Calculated properties

monoclinic In8N5P3 [#6], neutral Cu interstitial, 32-atom supercell, elemental reference states; PET-OMat-S (machine-learned potential); formation energy: 0.70 eV
monoclinic Ga2Al3AsSb4 [#8], (010) face, 8.6 Å thick layer; LDA (remark: doubtful: it includes the strain energy of another functional's geometry); surface energy σ: 0.69 J/m²
tetragonal Gd2AgZn [#123], (110) face, 5.1 Å thick layer; HISS; magnetic moment: 4.09 μ_B/atom
LiCaAs [Pnma], (001) surface, 3.9 Å film; HSE06; average nearest-neighbor distance: 2.603 Å; slab thickness between the outermost nuclei: 2.793 Å; minimum distance between any two atoms: 2.507 Å